First-principles data

Within r2SCAN+rVV10, an unsupported (011) nanosheet comprising 8 cationic layers of m-HfO2 (P21/c) (37 Å² surface cell with 3 O chemisorbed on each side of the slab in a peroxide configuration) (remark: not checked against measurements) is found to have a CN_eff (cation layer 1 from the surface, two-face average) of 7.3, a CN_eff (cation layer 2 from the surface, two-face average) of 6.8, a CN_eff (cation layer 3 from the surface, two-face average) of 6.8 and a CN_eff (cation layer 4 from the surface, two-face average) of 6.8.